At the PET-OMat-S (machine-learned potential) level, the trigonal CuGaTe2 (11-20) surface (P3m1) (thickness t = 8.5 Å) shows a surface formation energy of 0.22 J/m².
According to PBEsol, the tetragonal YbAg2Si2 (100) surface (I4/mmm) (thickness t = 4.1 Å) has a surface formation energy of 1.32 J/m².